Crystal  Space group  Method  Shear elastic modulus [GPa]  Young's modulus of elasticity [GPa]
Ca12Ag5In  Immm, orthorhombic  DFT-r2SCAN  15  38